Simulation summary

- α-cristobalite SiO2(101) with 4.9 single silanols per nm², loss peak (mostly the antisymmetric deformation of CH3 bonded to Si) in the infrared difference spectrum (after less before, reacting groups only, field normal to the surface, 20 cm-1 line width) of the step O-SiMe3* + ZrCl4 → O-ZrCl3* + SiMe3Cl (earlier: SiMe3(NMe2) binds at O-H and loses NMe2 as HNMe2), 1.6 nm² cell: r2SCAN+rVV10 (remark: such values missed their lab check in r2SCAN+rVV10; the product may have lower forms) wave number (harmonic) 1464 cm⁻¹